DFT results

AlInPSb in Pmm2, No. 25, at 1 GPa; LDA; calculated band gap 0.21 eV